compound	system	method	result
zinc blende ZnO with Li on 4.17% of the cation sites and B on 4.17% of the cation sites	stress-free, one quasi-random Zn44Li2B2O48 cell	r²SCAN+rVV10	average AIM (Bader) charge of Zn 1.28 e; average AIM (Bader) charge of B 2.42 e; average AIM (Bader) charge of Li 0.89 e; average AIM (Bader) charge of O -1.31 e
layered hexagonal (held flat) ZnO with Zr on 4.17% of the cation sites and compensating vacancies on 4.17% of the cation sites	stress-free, one quasi-random Zn44Zr2O48 cell	r²SCAN+rVV10	average AIM (Bader) charge of Zn 1.31 e; average AIM (Bader) charge of Zr 2.56 e; average AIM (Bader) charge of O -1.31 e
zincblende ZnO with 8.33% Mn cation substitution	zero external stress, random alloy modelled by one Zn₄₄Mn₄O₄₈ SQS	r²SCAN+rVV10	average AIM (Bader) charge of Zn 1.28 e; average AIM (Bader) charge of Mn 1.44 e; average AIM (Bader) charge of O -1.29 e